Relaxed structures from a DFT study of Bi on Hf's site in HfZrO4 (P21)

They can include metastable forms and reference structures, such as a clean host or a free molecule. Learned potentials proposed many of the starting structures, and made any amorphous part.

A periodic cell (BiHf15O64Zr16, charge +1), relaxed in HSE06 with forces of up to 0.29 eV/Å left:
96
Lattice="-0.0046 0 10.5321 10.0993 0 5.2652 -0.0023 10.1551 5.266" pbc="T T T"
O 2.16 0.704 1.941
Zr 1.173 2.57 2.485
O 2.877 3.26 3.336
O 0.164 1.281 3.848
O 0.176 6.368 3.85
O 5.236 1.276 3.856
O 0.19 3.826 4.053
O 2.851 0.743 4.544
O 7.912 0.741 4.551
O 2.861 5.816 4.551
Hf 3.873 2.543 5.095
Hf 1.173 0.003 5.439
Hf 6.235 0.01 5.432
Hf 1.175 5.091 5.438
O 2.192 3.286 5.97
O 7.234 3.273 5.976
O 2.193 8.315 5.973
O 4.862 1.272 6.466
O 9.915 1.275 6.457
O 4.871 6.352 6.471
O 4.867 3.81 6.683
O 2.175 0.733 7.191
O 7.219 0.724 7.194
O 2.172 5.804 7.193
O 7.229 5.81 7.184
Zr 6.225 2.545 7.738
Zr 1.181 2.562 7.72
Zr 6.24 7.622 7.727
Zr 1.183 7.597 7.782
Zr 8.893 0.006 8.098
Zr 3.87 5.084 8.061
Zr 8.917 5.088 8.057
Zr 3.898 10.152 8.085
O 2.868 3.264 8.621
O 7.922 3.266 8.605
O 2.88 8.337 8.608
O 7.949 8.335 8.605
O 0.169 1.285 9.093
O 5.18 1.273 9.12
O 0.174 6.344 9.124
O 5.231 6.354 9.114
O 0.176 3.817 9.317
O 5.236 3.819 9.323
O 0.18 8.888 9.344
O 5.244 8.896 9.315
O 2.866 0.706 9.839
O 7.885 0.749 9.823
O 2.853 5.817 9.821
O 7.907 5.812 9.822
Hf 3.88 2.575 10.376
Hf 8.917 2.554 10.361
Hf 3.879 7.612 10.357
Hf 8.893 7.591 10.372
Hf 6.204 0.007 10.701
Hf 1.173 5.067 10.695
Hf 6.22 5.082 10.701
O 2.177 3.26 11.243
O 7.23 3.28 11.242
O 2.203 8.361 11.243
O 7.235 8.354 11.239
O 4.846 1.282 11.747
O 9.903 1.277 11.729
O 4.859 6.353 11.741
O 9.908 6.359 11.749
O 4.856 3.817 11.935
O 9.912 3.82 11.936
O 4.872 8.886 11.936
O 9.928 8.891 11.956
O 2.17 5.791 12.45
O 7.22 5.807 12.448
O 7.203 0.729 12.453
Zr 6.219 2.553 12.996
Zr 1.198 7.605 12.982
Zr 6.234 7.62 12.997
Zr 8.893 0.021 13.305
Zr 3.865 5.085 13.333
Zr 8.909 5.086 13.325
Zr 3.87 10.142 13.286
O 7.917 3.264 13.87
O 2.871 8.343 13.879
O 7.935 8.335 13.871
O 5.229 6.353 14.383
O 5.229 3.816 14.585
O 0.183 8.911 14.611
O 5.243 8.89 14.575
O 7.901 5.813 15.087
Hf 8.903 2.556 15.608
Hf 3.901 7.604 15.611
Hf 8.915 7.61 15.641
Hf 6.224 5.071 15.969
Bi 1.179 10.121 15.997
O 7.239 8.368 16.507
O 9.915 6.345 17
O 9.905 3.805 17.212
O 4.861 8.891 17.201
O 9.927 8.886 17.231

A periodic cell (BiHf15O64Zr16, charge -1), relaxed in HSE06 with forces of up to 0.18 eV/Å left:
96
Lattice="-0.0046 0 10.5321 10.0993 0 5.2652 -0.0023 10.1551 5.266" pbc="T T T"
O 2.225 0.8 2.035
Zr 1.164 2.561 2.478
Zr 3.88 0.025 2.823
O 2.874 3.281 3.356
O 0.209 1.276 3.881
O 5.24 1.293 3.863
O 0.183 6.322 3.859
O 0.18 3.81 4.064
O 2.897 0.73 4.617
O 7.897 0.73 4.567
O 2.871 5.799 4.564
Hf 3.869 2.553 5.1
Hf 1.179 0.012 5.433
Hf 6.228 0.003 5.439
Hf 1.174 5.082 5.438
O 2.177 3.263 5.962
O 7.238 3.279 5.964
O 2.208 8.15 6.034
O 4.859 1.288 6.485
O 4.849 6.35 6.473
O 9.784 1.361 6.596
O 4.865 3.818 6.679
O 2.153 0.718 7.224
O 7.184 0.683 7.202
O 2.128 5.721 7.233
O 7.209 5.798 7.195
Zr 1.172 2.559 7.726
Zr 6.249 2.553 7.727
Zr 6.204 7.633 7.729
Zr 1.163 7.6 7.751
Zr 3.896 0.043 8.059
Zr 8.924 0.025 8.063
Zr 3.855 5.084 8.067
Zr 8.914 5.088 8.061
O 2.879 3.272 8.606
O 7.939 3.256 8.599
O 7.849 8.342 8.617
O 2.855 8.358 8.632
O 0.049 1.355 9.005
O 5.331 1.307 9.121
O 0.159 6.353 9.134
O 5.215 6.37 9.123
O 0.185 3.831 9.331
O 5.245 3.843 9.316
O 0.181 8.898 9.324
O 5.218 8.903 9.325
O 7.932 0.725 9.834
O 3.062 0.799 9.788
O 2.852 5.825 9.832
O 7.901 5.809 9.823
Hf 8.924 2.538 10.368
Hf 3.897 2.575 10.36
Hf 3.858 7.632 10.366
Hf 8.902 7.606 10.361
Hf 6.217 0.027 10.688
Hf 1.163 5.091 10.71
Hf 6.219 5.099 10.707
O 2.19 3.279 11.236
O 7.233 3.287 11.233
O 7.207 8.332 11.227
O 2.175 8.348 11.259
O 4.879 1.305 11.75
O 9.916 1.272 11.709
O 9.893 6.32 11.738
O 4.847 6.36 11.744
O 9.902 3.803 11.946
O 4.851 8.89 11.939
O 4.875 3.835 11.952
O 9.842 8.813 11.993
O 7.21 0.743 12.447
O 2.16 5.805 12.466
O 7.214 5.809 12.457
Zr 6.226 2.562 12.999
Zr 1.15 7.638 12.997
Zr 6.23 7.639 12.995
Zr 8.89 0 13.3
Zr 3.849 5.087 13.335
Zr 8.904 5.083 13.335
O 7.899 3.295 13.88
O 7.901 8.334 13.889
O 2.832 8.386 13.917
O 5.223 6.361 14.382
O 0.078 8.81 14.473
O 5.229 3.826 14.59
O 5.236 8.908 14.569
O 7.896 5.821 15.096
Hf 8.92 2.532 15.624
Hf 3.882 7.609 15.61
Hf 8.901 7.641 15.624
Bi 1.252 10.123 15.93
Hf 6.223 5.079 15.968
O 7.217 8.367 16.509
O 9.895 6.378 17.012
O 9.928 3.861 17.207
O 4.843 8.912 17.196
O 9.891 8.904 17.171

A periodic cell (BiHf15O64Zr16, net moment 1 μB), relaxed in HSE06 with forces of up to 0.13 eV/Å left:
96
Lattice="-0.0046 0 10.5321 10.0993 0 5.2652 -0.0023 10.1551 5.266" pbc="T T T"
O 2.188 0.75 1.999
Zr 1.166 2.569 2.482
Zr 3.889 0.014 2.821
O 2.876 3.268 3.343
O 0.184 1.283 3.865
O 5.236 1.288 3.86
O 0.177 6.349 3.855
O 0.184 3.821 4.057
O 2.876 0.738 4.585
O 7.902 0.736 4.56
O 2.867 5.807 4.559
Hf 3.868 2.552 5.098
Hf 1.175 0.011 5.435
Hf 6.231 0.01 5.434
Hf 1.173 5.092 5.437
O 2.18 3.277 5.963
O 7.234 3.276 5.969
O 2.197 8.22 6.005
O 4.857 1.281 6.475
O 9.843 1.319 6.532
O 4.857 6.353 6.472
O 4.865 3.816 6.681
O 2.159 0.724 7.214
O 7.196 0.704 7.2
O 2.145 5.76 7.216
O 7.215 5.803 7.19
Zr 1.173 2.564 7.722
Zr 6.237 2.551 7.731
Zr 6.221 7.629 7.727
Zr 1.174 7.6 7.769
Zr 3.882 0.016 8.035
Zr 8.909 0.021 8.079
Zr 3.86 5.085 8.065
Zr 8.914 5.093 8.059
O 2.874 3.266 8.613
O 7.931 3.26 8.599
O 2.868 8.347 8.619
O 7.901 8.334 8.607
O 0.093 1.331 9.036
O 5.248 1.294 9.119
O 0.164 6.354 9.132
O 5.221 6.365 9.119
O 0.181 3.829 9.324
O 5.24 3.834 9.32
O 0.181 8.897 9.333
O 5.232 8.901 9.319
O 2.986 0.749 9.821
O 7.905 0.741 9.828
O 2.853 5.822 9.829
O 7.904 5.811 9.824
Hf 8.919 2.549 10.364
Hf 3.888 2.583 10.371
Hf 3.867 7.624 10.362
Hf 8.896 7.601 10.367
Hf 6.206 0.021 10.693
Hf 1.166 5.083 10.702
Hf 6.219 5.095 10.704
O 2.179 3.268 11.237
O 7.228 3.286 11.235
O 7.22 8.347 11.232
O 2.186 8.356 11.251
O 4.86 1.298 11.749
O 9.908 1.276 11.714
O 9.896 6.341 11.746
O 4.851 6.359 11.743
O 4.864 3.831 11.942
O 9.905 3.815 11.94
O 4.861 8.89 11.937
O 9.886 8.854 11.976
O 7.202 0.738 12.449
O 2.16 5.8 12.46
O 7.215 5.809 12.453
Zr 6.222 2.561 12.997
Zr 1.172 7.627 12.991
Zr 6.232 7.631 12.996
Zr 8.887 0.015 13.3
Zr 3.853 5.088 13.334
Zr 8.905 5.087 13.332
O 7.904 3.285 13.875
O 7.92 8.338 13.878
O 2.85 8.365 13.898
O 5.224 6.359 14.381
O 0.127 8.864 14.539
O 5.227 3.823 14.586
O 5.24 8.9 14.569
O 7.897 5.824 15.092
Hf 8.911 2.545 15.614
Hf 3.892 7.608 15.609
Hf 8.907 7.631 15.634
Hf 6.223 5.077 15.967
Bi 1.224 10.115 15.969
O 7.225 8.372 16.507
O 9.902 6.365 17.008
O 9.917 3.839 17.208
O 4.85 8.905 17.198
O 9.908 8.899 17.2

A periodic cell (BiHf15O64Zr16, charge +1), relaxed in DD-RSH-CAM with forces of up to 0.21 eV/Å left:
96
Lattice="-0.0046 0 10.5321 10.0993 0 5.2652 -0.0023 10.1551 5.266" pbc="T T T"
O 2.181 0.725 1.923
Zr 1.18 2.557 2.487
O 2.855 3.282 3.353
O 0.145 1.273 3.821
O 5.217 1.268 3.833
O 0.158 6.364 3.828
O 0.173 3.818 4.071
O 2.834 0.762 4.528
O 7.892 0.762 4.532
O 2.843 5.835 4.533
Hf 3.868 2.529 5.099
Hf 1.182 5.077 5.436
O 2.21 3.305 5.988
O 7.253 3.292 5.992
O 2.211 8.344 5.989
O 4.881 1.264 6.447
O 9.94 1.262 6.427
O 4.89 6.344 6.451
O 4.886 3.802 6.707
O 7.243 0.747 7.177
O 2.197 0.755 7.173
O 2.194 5.828 7.176
O 7.252 5.834 7.167
Zr 1.185 2.547 7.724
Zr 6.231 2.531 7.741
Zr 6.246 7.609 7.731
Zr 1.189 7.583 7.786
Zr 3.864 5.069 8.058
Zr 8.912 5.075 8.054
Zr 3.891 10.136 8.08
O 2.847 3.285 8.637
O 7.899 3.29 8.622
O 2.858 8.36 8.625
O 7.93 8.359 8.622
O 0.145 1.282 9.064
O 5.16 1.265 9.097
O 0.155 6.337 9.102
O 5.213 6.345 9.091
O 0.157 3.812 9.335
O 5.217 3.81 9.344
O 5.225 8.888 9.336
O 0.161 8.879 9.365
O 2.831 0.723 9.823
O 7.865 0.768 9.804
O 2.833 5.836 9.803
O 7.889 5.833 9.805
Hf 8.91 2.541 10.361
Hf 3.873 2.561 10.378
Hf 3.873 7.597 10.359
Hf 8.888 7.58 10.375
Hf 1.179 5.054 10.693
Hf 6.227 5.069 10.698
Hf 1.179 10.142 10.703
Hf 6.239 10.152 10.696
O 2.196 3.28 11.261
O 7.248 3.299 11.259
O 2.223 8.38 11.26
O 7.256 8.375 11.258
O 4.863 1.273 11.726
O 9.922 1.269 11.705
O 4.878 6.344 11.721
O 9.927 6.352 11.729
O 4.872 3.807 11.956
O 9.929 3.812 11.957
O 4.89 8.878 11.959
O 9.951 8.886 11.984
O 7.226 0.754 12.436
O 2.192 5.814 12.433
O 7.243 5.831 12.431
Zr 6.224 2.539 12.999
Zr 1.206 7.592 12.987
Zr 6.238 7.607 13
Zr 8.89 0.009 13.303
Zr 3.86 5.071 13.33
Zr 8.904 5.073 13.322
Zr 3.862 10.127 13.284
Zr 8.884 10.145 13.361
O 7.894 3.29 13.886
O 2.854 8.361 13.892
O 7.911 8.357 13.89
O 5.209 6.346 14.361
O 5.21 3.809 14.605
O 0.173 8.913 14.641
O 5.225 8.881 14.595
O 7.882 5.833 15.07
Hf 8.896 2.543 15.606
Hf 3.893 7.591 15.614
Hf 8.908 7.595 15.645
Hf 6.231 5.057 15.967
Bi 1.186 10.11 16.003
Hf 6.209 10.147 15.967
O 7.259 8.387 16.526
O 9.934 6.337 16.981
O 9.923 3.795 17.235
O 4.881 8.882 17.225
O 9.947 8.878 17.257

A periodic cell (BiHf15O64Zr16, charge -1), relaxed in DD-RSH-CAM:
96
Lattice="-0.0046 0 10.5321 10.0993 0 5.2652 -0.0023 10.1551 5.266" pbc="T T T"
O 2.254 0.821 2.009
Zr 1.167 2.549 2.482
Zr 3.88 0.009 2.825
O 2.851 3.304 3.374
O 5.224 1.285 3.841
O 0.168 6.31 3.836
O 0.197 1.266 3.86
O 0.162 3.8 4.083
O 2.851 5.82 4.549
O 7.875 0.749 4.552
O 2.876 0.75 4.598
Hf 3.866 2.54 5.104
Hf 1.178 5.066 5.436
O 2.196 3.282 5.98
O 7.259 3.298 5.982
O 2.23 8.179 6.054
O 4.873 1.278 6.467
O 4.867 6.341 6.451
O 9.796 1.36 6.586
O 4.883 3.809 6.702
O 2.174 0.741 7.207
O 7.206 0.708 7.186
O 2.15 5.744 7.214
O 7.232 5.822 7.178
Zr 1.174 2.546 7.728
Zr 6.252 2.538 7.729
Zr 6.207 7.619 7.731
Zr 1.167 7.585 7.757
Zr 3.892 0.027 8.055
Zr 8.924 0.013 8.058
Zr 3.851 5.071 8.066
Zr 8.91 5.074 8.058
O 2.857 3.295 8.623
O 7.916 3.278 8.614
O 2.831 8.382 8.649
O 7.824 8.368 8.633
O 0.029 1.349 8.983
O 5.315 1.294 9.099
O 0.14 6.343 9.112
O 5.197 6.362 9.098
O 5.228 3.836 9.338
O 0.163 8.89 9.342
O 5.198 8.894 9.348
O 0.166 3.823 9.353
O 7.916 0.746 9.816
O 3.043 0.821 9.763
O 2.832 5.846 9.815
O 7.881 5.827 9.805
Hf 8.921 2.525 10.37
Hf 3.894 2.568 10.366
Hf 3.852 7.617 10.37
Hf 8.895 7.589 10.363
Hf 6.225 0.011 10.686
Hf 1.169 5.08 10.71
Hf 6.224 5.085 10.707
Hf 6.226 10.142 10.706
Hf 1.179 10.152 10.696
O 7.254 3.306 11.249
O 7.227 8.353 11.246
O 2.21 3.303 11.255
O 2.193 8.369 11.275
O 4.9 1.297 11.726
O 9.935 1.267 11.688
O 9.913 6.313 11.716
O 4.867 6.351 11.721
O 4.893 3.827 11.977
O 9.918 3.796 11.968
O 9.86 8.802 12.014
O 4.87 8.879 11.963
O 7.234 0.768 12.429
O 7.238 5.833 12.441
O 2.183 5.831 12.452
Zr 6.23 2.549 13.002
Zr 1.152 7.628 12.996
Zr 6.231 7.623 12.998
Zr 3.845 5.075 13.332
Zr 8.902 5.071 13.332
O 7.877 3.318 13.894
O 2.808 8.408 13.934
O 7.878 8.362 13.901
O 5.205 6.351 14.357
O 0.057 8.792 14.483
O 5.21 3.818 14.612
O 5.217 8.9 14.592
O 7.876 5.843 15.079
Hf 8.915 2.517 15.626
Hf 3.882 7.593 15.61
Hf 8.898 7.629 15.622
Bi 1.255 10.106 15.928
Hf 6.228 5.066 15.966
O 7.238 8.385 16.525
O 9.913 6.372 16.992
O 9.949 3.859 17.233
O 4.862 8.903 17.221
O 9.905 8.897 17.191
Zr 8.882 10.141 18.563

A periodic cell (BiHf15O64Zr16, net moment 1 μB), relaxed in DD-RSH-CAM with forces of up to 0.18 eV/Å left:
96
Lattice="-0.0046 0 10.5321 10.0993 0 5.2652 -0.0023 10.1551 5.266" pbc="T T T"
O 2.215 0.771 1.979
Zr 1.17 2.558 2.484
Zr 3.888 -0.001 2.82
O 2.853 3.292 3.361
O 0.168 1.274 3.839
O 5.219 1.279 3.838
O 0.161 6.341 3.832
O 0.166 3.812 4.077
O 7.878 0.756 4.541
O 2.846 5.828 4.543
O 2.856 0.756 4.567
Hf 3.863 2.537 5.102
Hf 1.177 5.075 5.435
O 2.2 3.296 5.982
O 7.254 3.295 5.985
O 2.218 8.254 6.025
O 4.874 1.272 6.456
O 9.864 1.309 6.511
O 4.877 6.345 6.451
O 4.883 3.807 6.704
O 2.182 0.747 7.195
O 7.22 0.73 7.183
O 2.169 5.785 7.198
O 7.24 5.829 7.173
Zr 1.176 2.548 7.726
Zr 6.24 2.536 7.735
Zr 6.226 7.615 7.73
Zr 1.177 7.583 7.775
Zr 3.876 -0.001 8.033
Zr 8.904 0.006 8.075
Zr 3.857 5.07 8.062
Zr 8.911 5.079 8.056
O 2.852 3.289 8.63
O 7.907 3.286 8.615
O 2.844 8.372 8.638
O 7.879 8.36 8.624
O 0.065 1.333 9.004
O 5.23 1.283 9.096
O 0.146 6.344 9.111
O 5.203 6.356 9.095
O 0.16 3.825 9.344
O 5.221 3.826 9.341
O 5.212 8.892 9.342
O 0.161 8.889 9.354
O 2.959 0.768 9.801
O 7.886 0.761 9.809
O 2.832 5.841 9.81
O 7.884 5.83 9.806
Hf 8.912 2.536 10.363
Hf 3.883 2.57 10.374
Hf 3.862 7.608 10.365
Hf 8.891 7.587 10.369
Hf 6.214 0.006 10.692
Hf 1.171 5.069 10.704
Hf 6.224 5.08 10.703
Hf 6.231 10.149 10.701
Hf 1.177 10.15 10.701
O 2.201 3.291 11.257
O 7.248 3.305 11.253
O 2.206 8.375 11.267
O 7.241 8.366 11.252
O 4.88 1.29 11.727
O 9.927 1.271 11.689
O 9.917 6.334 11.724
O 4.872 6.35 11.722
O 4.879 3.82 11.965
O 9.92 3.806 11.962
O 9.906 8.843 12.001
O 4.878 8.88 11.961
O 7.228 0.765 12.432
O 2.184 5.825 12.444
O 7.238 5.834 12.436
Zr 6.225 2.547 13
Zr 1.178 7.615 12.994
Zr 6.235 7.618 13.001
Zr 8.885 0.003 13.297
Zr 3.849 5.076 13.331
Zr 8.901 5.076 13.328
O 7.88 3.311 13.891
O 2.832 8.384 13.911
O 7.896 8.363 13.894
O 5.206 6.349 14.358
O 5.207 3.816 14.608
O 0.111 8.854 14.559
O 5.223 8.893 14.592
O 7.877 5.843 15.075
Hf 8.908 2.529 15.612
Hf 3.889 7.594 15.61
Hf 8.901 7.617 15.634
Hf 6.229 5.062 15.966
Bi 1.225 10.107 15.967
O 7.246 8.39 16.525
O 9.921 6.358 16.987
O 9.934 3.831 17.233
O 4.869 8.896 17.223
O 9.924 8.889 17.224
